DFT results

[HSE06+SOC] scheelite-type LiBiF4, conduction electrons: thermopower at 600 K for a doping level of 1e+18 cm⁻³ = -808 μV K⁻¹, thermopower at 600 K for a doping level of 1e+19 cm⁻³ = -610 μV K⁻¹, thermopower at 600 K for a doping level of 1e+20 cm⁻³ = -412 μV K⁻¹, thermopower at 600 K for a doping level of 1e+21 cm⁻³ = -211 μV K⁻¹
[HSE06+SOC] Sr2Pd3O8 (R-3m), electrons: thermopower at 600 K for a doping level of 1e+18 cm⁻³ = -765 μV K⁻¹, thermopower at 600 K for a doping level of 1e+19 cm⁻³ = -566 μV K⁻¹, thermopower at 600 K for a doping level of 1e+20 cm⁻³ = -368 μV K⁻¹, thermopower at 600 K for a doping level of 1e+21 cm⁻³ = -167 μV K⁻¹
[HSE06+SOC] rhombohedral CsBO2 (R-3c), p-type carriers (remark: The holes are so heavy that they may hop rather than move in bands, which the calculation assumes): thermopower at 600 K for a doping level of 1e+18 cm⁻³ = 784 μV K⁻¹, thermopower at 600 K for a doping level of 1e+19 cm⁻³ = 586 μV K⁻¹, thermopower at 600 K for a doping level of 1e+20 cm⁻³ = 387 μV K⁻¹, thermopower at 600 K for a doping level of 1e+21 cm⁻³ = 182 μV K⁻¹
[r²SCAN+SOC] triclinic NdCuW2O8 (P-1), p-type carriers (remark: The undoped crystal's own electrons and holes change the coefficient by 10 μV/K or more up to 10¹⁸ per cm³ at 900 K, and the second set's often at heavier doping and lower temperature too. Those values hang on the gap, and on giving electrons and holes the same relaxation time. r2SCAN usually makes a gap too narrow. In the DFT code and without spin-orbit coupling, HSE06 gives these bands a gap of 2.52 eV): thermopower at 600 K for a doping level of 1e+18 cm⁻³ = 753 μV K⁻¹, thermopower at 600 K for a doping level of 1e+19 cm⁻³ = 555 μV K⁻¹, thermopower at 600 K for a doping level of 1e+20 cm⁻³ = 357 μV K⁻¹, thermopower at 600 K for a doping level of 1e+21 cm⁻³ = 163 μV K⁻¹
[r²SCAN+SOC] orthorhombic TaNiP (Pnma), conduction electrons (remark: The undoped crystal's own electrons and holes change the coefficient by 10 μV/K or more up to 10²⁰ per cm³ at 300 K, up to 10²¹ at 600 K and up to 10²¹ at 900 K, and the second set's often at heavier doping and lower temperature too. Those values, of which some even have their sign reversed, hang on the overlap, and on giving electrons and holes the same relaxation time. r2SCAN can close a real gap. HSE06 gives these bands no gap): thermopower at 600 K for a doping level of 1e+18 cm⁻³ = 13 μV K⁻¹, thermopower at 600 K for a doping level of 1e+19 cm⁻³ = 12 μV K⁻¹, thermopower at 600 K for a doping level of 1e+20 cm⁻³ = 5 μV K⁻¹, thermopower at 600 K for a doping level of 1e+21 cm⁻³ = -52 μV K⁻¹
[r²SCAN+SOC] orthorhombic PbZrO3 (Pnma), conduction electrons: thermopower at 600 K for a doping level of 1e+18 cm⁻³ = -506 μV K⁻¹, thermopower at 600 K for a doping level of 1e+19 cm⁻³ = -312 μV K⁻¹, thermopower at 600 K for a doping level of 1e+20 cm⁻³ = -156 μV K⁻¹, thermopower at 600 K for a doping level of 1e+21 cm⁻³ = -77 μV K⁻¹
[HSE] Nd2O2(CN2) (P-3m1), holes: thermopower at 600 K for a doping level of 1e+18 cm⁻³ = 803 μV K⁻¹, thermopower at 600 K for a doping level of 1e+19 cm⁻³ = 605 μV K⁻¹, thermopower at 600 K for a doping level of 1e+20 cm⁻³ = 407 μV K⁻¹, thermopower at 600 K for a doping level of 1e+21 cm⁻³ = 213 μV K⁻¹
[r²SCAN+SOC] monoclinic Hg2CdTe3 (Cc), p-type carriers (remark: The undoped crystal's own electrons and holes change the coefficient by 10 μV/K or more up to 10¹⁹ per cm³ at 300 K, up to 10¹⁹ at 600 K and up to 10²⁰ at 900 K, and the second set's often at heavier doping and lower temperature too. Those values, of which some even have their sign reversed, hang on the gap, and on giving electrons and holes the same relaxation time. r2SCAN can close a real gap. HSE06 gives these bands a gap of 0.18 eV): thermopower at 600 K for a doping level of 1e+18 cm⁻³ = -50 μV K⁻¹, thermopower at 600 K for a doping level of 1e+19 cm⁻³ = 88 μV K⁻¹, thermopower at 600 K for a doping level of 1e+20 cm⁻³ = 155 μV K⁻¹, thermopower at 600 K for a doping level of 1e+21 cm⁻³ = 53 μV K⁻¹
[HSE06+SOC] Ge2P2S6 (Pc), holes: thermopower at 600 K for a doping level of 1e+18 cm⁻³ = 700 μV K⁻¹, thermopower at 600 K for a doping level of 1e+19 cm⁻³ = 502 μV K⁻¹, thermopower at 600 K for a doping level of 1e+20 cm⁻³ = 308 μV K⁻¹, thermopower at 600 K for a doping level of 1e+21 cm⁻³ = 130 μV K⁻¹
[HSE06+SOC] monoclinic Cu2CdGeSe2S2 (C2), p-type carriers: thermopower at 600 K for a doping level of 1e+18 cm⁻³ = 627 μV K⁻¹, thermopower at 600 K for a doping level of 1e+19 cm⁻³ = 430 μV K⁻¹, thermopower at 600 K for a doping level of 1e+20 cm⁻³ = 249 μV K⁻¹, thermopower at 600 K for a doping level of 1e+21 cm⁻³ = 112 μV K⁻¹
[HSE06+SOC] RhSbSe (P213), holes: thermopower at 600 K for a doping level of 1e+18 cm⁻³ = 642 μV K⁻¹, thermopower at 600 K for a doping level of 1e+19 cm⁻³ = 445 μV K⁻¹, thermopower at 600 K for a doping level of 1e+20 cm⁻³ = 256 μV K⁻¹, thermopower at 600 K for a doping level of 1e+21 cm⁻³ = 100 μV K⁻¹
[HSE06+SOC] tetragonal YBiO4 (I41/a), p-type carriers: thermopower at 600 K for a doping level of 1e+18 cm⁻³ = 876 μV K⁻¹, thermopower at 600 K for a doping level of 1e+19 cm⁻³ = 678 μV K⁻¹, thermopower at 600 K for a doping level of 1e+20 cm⁻³ = 479 μV K⁻¹, thermopower at 600 K for a doping level of 1e+21 cm⁻³ = 281 μV K⁻¹
[r²SCAN+SOC] cubic ZnHfF6 (Fm-3m), conduction electrons: thermopower at 600 K for a doping level of 1e+18 cm⁻³ = -515 μV K⁻¹, thermopower at 600 K for a doping level of 1e+19 cm⁻³ = -319 μV K⁻¹, thermopower at 600 K for a doping level of 1e+20 cm⁻³ = -141 μV K⁻¹, thermopower at 600 K for a doping level of 1e+21 cm⁻³ = -20 μV K⁻¹
[r²SCAN+SOC] Bi2Te2S (P21/m), holes (remark: The undoped crystal's own electrons and holes change the coefficient by 10 μV/K or more up to 10¹⁹ per cm³ at 300 K, up to 10²⁰ at 600 K and up to 10²¹ at 900 K, and the second set's often at heavier doping and lower temperature too. Those values, of which some even have their sign reversed, hang on the gap, and on giving electrons and holes the same relaxation time. r2SCAN usually makes a gap too narrow. HSE06 gives these bands a gap of 0.18 eV): thermopower at 600 K for a doping level of 1e+18 cm⁻³ = -159 μV K⁻¹, thermopower at 600 K for a doping level of 1e+19 cm⁻³ = -145 μV K⁻¹, thermopower at 600 K for a doping level of 1e+20 cm⁻³ = 58 μV K⁻¹, thermopower at 600 K for a doping level of 1e+21 cm⁻³ = 108 μV K⁻¹
[HSE06+SOC] NaPO3NH3 (P63), holes (remark: The holes are so heavy that they may hop rather than move in bands, which the calculation assumes): thermopower at 600 K for a doping level of 1e+18 cm⁻³ = 834 μV K⁻¹, thermopower at 600 K for a doping level of 1e+19 cm⁻³ = 635 μV K⁻¹, thermopower at 600 K for a doping level of 1e+20 cm⁻³ = 437 μV K⁻¹, thermopower at 600 K for a doping level of 1e+21 cm⁻³ = 237 μV K⁻¹
[r²SCAN+SOC] AgBiMo4O14 (I4), electrons: thermopower at 600 K for a doping level of 1e+18 cm⁻³ = -713 μV K⁻¹, thermopower at 600 K for a doping level of 1e+19 cm⁻³ = -514 μV K⁻¹, thermopower at 600 K for a doping level of 1e+20 cm⁻³ = -316 μV K⁻¹, thermopower at 600 K for a doping level of 1e+21 cm⁻³ = -122 μV K⁻¹
[r²SCAN+SOC] PbC10N2H8Br2 (C2/m), holes: thermopower at 600 K for a doping level of 1e+18 cm⁻³ = 738 μV K⁻¹, thermopower at 600 K for a doping level of 1e+19 cm⁻³ = 540 μV K⁻¹, thermopower at 600 K for a doping level of 1e+20 cm⁻³ = 341 μV K⁻¹, thermopower at 600 K for a doping level of 1e+21 cm⁻³ = 139 μV K⁻¹
[HSE06+SOC] layered antiperovskite Li7O2Br3 (I4/mmm), electrons: thermopower at 600 K for a doping level of 1e+18 cm⁻³ = -485 μV K⁻¹, thermopower at 600 K for a doping level of 1e+19 cm⁻³ = -290 μV K⁻¹, thermopower at 600 K for a doping level of 1e+20 cm⁻³ = -125 μV K⁻¹, thermopower at 600 K for a doping level of 1e+21 cm⁻³ = -83 μV K⁻¹
[r²SCAN+SOC] AgMg2InSe4 (Cm), holes (remark: The undoped crystal's own electrons and holes change the coefficient by 10 μV/K or more up to 10¹⁸ per cm³ at 600 K and up to 10¹⁹ at 900 K, and the second set's often at heavier doping and lower temperature too. Those values, of which some even have their sign reversed, hang on the gap, and on giving electrons and holes the same relaxation time. r2SCAN usually makes a gap too narrow. HSE06 gives these bands a gap of 1.15 eV): thermopower at 600 K for a doping level of 1e+18 cm⁻³ = 594 μV K⁻¹, thermopower at 600 K for a doping level of 1e+19 cm⁻³ = 453 μV K⁻¹, thermopower at 600 K for a doping level of 1e+20 cm⁻³ = 257 μV K⁻¹, thermopower at 600 K for a doping level of 1e+21 cm⁻³ = 70 μV K⁻¹
[r²SCAN+SOC] tetragonal SmAlGe (I41md), p-type carriers (remark: The undoped crystal's own electrons and holes change the coefficient by 10 μV/K or more up to 10²⁰ per cm³ at 300 K, up to 10²⁰ at 600 K and up to 10²¹ at 900 K, and the second set's often at heavier doping and lower temperature too. Those values, of which some even have their sign reversed, hang on the overlap, and on giving electrons and holes the same relaxation time. r2SCAN can close a real gap. In the DFT code and without spin-orbit coupling, HSE06 gives these bands no gap): thermopower at 600 K for a doping level of 1e+18 cm⁻³ = 4 μV K⁻¹, thermopower at 600 K for a doping level of 1e+19 cm⁻³ = 9 μV K⁻¹, thermopower at 600 K for a doping level of 1e+20 cm⁻³ = 49 μV K⁻¹, thermopower at 600 K for a doping level of 1e+21 cm⁻³ = 69 μV K⁻¹
[r²SCAN+SOC] marcasite-type RuSb2 (Pnnm), electrons (remark: The undoped crystal's own electrons and holes change the coefficient by 10 μV/K or more up to 10¹⁹ per cm³ at 300 K, up to 10²⁰ at 600 K and up to 10²⁰ at 900 K, and the second set's often at heavier doping and lower temperature too. Those values, of which some even have their sign reversed, hang on the gap, and on giving electrons and holes the same relaxation time. HSE06 gives these bands a gap of 0.52 eV): thermopower at 600 K for a doping level of 1e+18 cm⁻³ = 72 μV K⁻¹, thermopower at 600 K for a doping level of 1e+19 cm⁻³ = -17 μV K⁻¹, thermopower at 600 K for a doping level of 1e+20 cm⁻³ = -213 μV K⁻¹, thermopower at 600 K for a doping level of 1e+21 cm⁻³ = -91 μV K⁻¹
[r²SCAN+SOC] orthorhombic Cs2LiVS4 (Fddd), p-type carriers: thermopower at 600 K for a doping level of 1e+18 cm⁻³ = 725 μV K⁻¹, thermopower at 600 K for a doping level of 1e+19 cm⁻³ = 526 μV K⁻¹, thermopower at 600 K for a doping level of 1e+20 cm⁻³ = 329 μV K⁻¹, thermopower at 600 K for a doping level of 1e+21 cm⁻³ = 142 μV K⁻¹
[HSE06+SOC] hexagonal CuRhO2 (P63/mmc), p-type carriers: thermopower at 600 K for a doping level of 1e+18 cm⁻³ = 815 μV K⁻¹, thermopower at 600 K for a doping level of 1e+19 cm⁻³ = 617 μV K⁻¹, thermopower at 600 K for a doping level of 1e+20 cm⁻³ = 419 μV K⁻¹, thermopower at 600 K for a doping level of 1e+21 cm⁻³ = 225 μV K⁻¹
[r²SCAN+SOC] Mg2ZnTe3 (Cc), electrons: thermopower at 600 K for a doping level of 1e+18 cm⁻³ = -378 μV K⁻¹, thermopower at 600 K for a doping level of 1e+19 cm⁻³ = -197 μV K⁻¹, thermopower at 600 K for a doping level of 1e+20 cm⁻³ = -125 μV K⁻¹, thermopower at 600 K for a doping level of 1e+21 cm⁻³ = -94 μV K⁻¹